Q: What does DFT (PBEsol) give for the band of the N-C stretch of CH2 bonded to C and N (mixed with the rock of CH3 bonded to C; C-C stretch of CH3 bonded to C; the 3rd highest in wavenumber of 3 such; one mode per cell) at the reacting site before the step O-H* + O-Hf(NEtMe)3* → (O)2Hf(NEtMe)2* + HNEtMe (earlier: Hf(NEtMe)4 binds at O-H and loses NEtMe as HNEtMe) on amorphous SiO2 with 4.1 OH per nm² (1.5 nm² cell) (remark: one small patch, and a learned potential made the glass)?
A: The bond length averaged over the stretching bonds is 1.460 Å.

Task: estimate the rev-vdW-DF2 result for the band of the Mo-O stretch of O bonded to Mo (one mode per cell) at the reacting site after the step MoF6 → MoF5* + F* on bare m-HfO2(-111) (1.3 nm² cell) (remark: other bonds also changed, which the equation doesn't show; the product may have lower forms).
Answer: bond length averaged over the stretching bonds 1.667 Å

Task: estimate the DFT (PBEsol) result for the band of the antisymmetric N-H stretch of NH2 bonded to Si (2 modes per cell) at the reacting site before the step N-H* + Hf(NEtMe)4 → N-Hf(NEtMe)3* + HNEtMe on Si(100)-(2×1), with one NH2 and one H on each dimer, and every NH2 on the same side of the row (1.2 nm² cell).
Answer: bond length averaged over the stretching bonds 1.024 Å